First-principles data

crystal; space group; case; theory; remark; result
Cd0.938Rh0.062Se; P6_3mc, #186; substitutionally disordered alloy; r2SCAN+rVV10; -; volume 28.0 Å³ per atom
C14H14BrNO5; P2_1, #4; V_Br, μi fixed by the host's decomposition phases; r2SCAN+rVV10 with HSE06 band edges; further charges may be stable; formation energy (EF = Eg/2) 1.38 eV
ZrSnS3(101) surface; Pnma, #62; Sn termination above S and S, from the bulk band edges; r2SCAN+rVV10; -; ionization energy 5.14 eV
Ag2CdGeS4; Pmn21; Ag on Cd's site, in the growth that favours it most; r2SCAN with HSE06 band edges; -; formation energy (EF = Eg/2) -0.04 eV